half-Heusler MgPtSb by LDA => density of states within about 0.2 eV of the Fermi energy 0.406 states/eV per atom, ⟨v<sub>F</sub>⟩ 8.134 10⁵ m/s
rocksalt BaSe, +2% biaxial strain in the (001) plane, other dimensions held by HSE06@PBE => calculated lowest direct band-gap energy E<sub>dir</sub> 3.007 eV [experiment: unstrained BaSe (NaCl type, Fm-3m): smallest direct gap 3.66 eV (single crystal, 2 K, direct gap at X point)]